HSE12 predicts that ramsdellite-type TiO2 (+2% biaxial strain in the (100) plane) has a calculated min. direct gap of 4.670 eV. In experiments on unstrained TiO2 (anatase, I41/amd), the smallest direct gap is 3.5 eV. HSE06 hybrid DFT gives SrTiN2O8 (C2/c, #15) a calculated min. direct gap of 3.764 eV. DFT (PBEsol) gives CdGePAs (I2_12_12_1, #24) a calculated min. direct gap of 0.249 eV. HSE06 hybrid DFT gives titanium tin platinum sulfide (TiSnPtS6) (P3m1, #156) (on the lattice of NbSnPtS6) a calculated min. direct gap of 1.344 eV. ωB97X predicts that iron oxide (FeO4) (C2/c, #15) (at 1.5 GPa) has a calculated min. direct gap of 6.662 eV and a median ħω of optical transitions of 9.376 eV. HSE06 hybrid DFT predicts that NaIn3As2Se2 (P-4m2, #115) has a calculated min. direct gap of 1.114 eV. B3PW91 gives FrNa2LiCu2P2 (C2/m, #12) (at 4 GPa) (remark: doubtful) a calculated min. direct gap of 1.435 eV and a median ħω of optical transitions of 4.412 eV. B3LYP gives Ag2ZnSiSSe3 (Cm, #8) (+1.2% biaxial strain in the (001) plane) a calculated min. direct gap of 2.185 eV. vdW-DF-cx gives PbGe2H6 (C2/m, #12) (remark: doubtful: the gap is so narrow that the bands may be crossed or inverted) a calculated min. direct gap of 0.412 eV. HSE06 hybrid DFT predicts that barium lead indium oxide (BaPbIn4O8) (Pm, #6) has a calculated min. direct gap of 3.477 eV. evGW0@PBEsol gives SnPtS2Se2 (Pm, #6) (on the lattice of TiPtS2Se2) a calculated min. direct gap of 1.250 eV. r²SCAN0 predicts that In2CN2O2 (P-3m1) has a calculated min. direct gap of 4.543 eV. PBE0 predicts that Ga4Al3Sb2As5 (Imm2, #44) has a calculated min. direct gap of 1.778 eV. TM gives HfSiO4 (Cmmm, #65) a calculated min. direct gap of 1.913 eV. HSE06 hybrid DFT predicts that ordered CoSbSe0.25S0.75 (R3, #146) (on the lattice of Ir4Sb4SeS3) has a calculated min. direct gap of 1.558 eV and a hole effective mass (harmonic mean over directions) of 0.376 m_0. DFT (PBEsol) predicts that RaAg2SiS4 (I222, #23) (+1.2% shear strain between [010] and [001]) has a calculated min. direct gap of 1.234 eV. BEEF-vdW gives CCl3F3Si (C2/m) (at 2 GPa) a calculated min. direct gap of 6.213 eV. SCC-DFTB+LJ (tight binding) predicts that C28H16S2 (P2_1/c, #14) has a calculated min. direct gap of 2.262 eV. HSE06 hybrid DFT gives mercury zinc telluride (HgZn6Te7) (I-4m2, #119) a calculated min. direct gap of 1.696 eV. rVV10 predicts that C12H18Cd2Cl4N6Se2 (P-1, #2) has a calculated min. direct gap of 2.457 eV. HSE06 hybrid DFT gives ZnInPO (Pmc2_1, #26) (-0.75% uniaxial strain along [100]) (remark: doubtful) a calculated min. direct gap of 0.432 eV. GW (G₀W₀@r²SCAN) gives SnPbGe4Si10 (Amm2) (-0.75% biaxial strain in the (010) plane) a calculated min. direct gap of 0.926 eV. r2SCAN meta-GGA gives Ga6PAs5 (Cm, #8) (-3% biaxial strain in the (010) plane) a calculated min. direct gap of 1.100 eV. HSE06 hybrid DFT gives Sc2MgGeO5 (P3m1, #156) a calculated min. direct gap of 3.493 eV and a median ħω of optical transitions of 7.760 eV.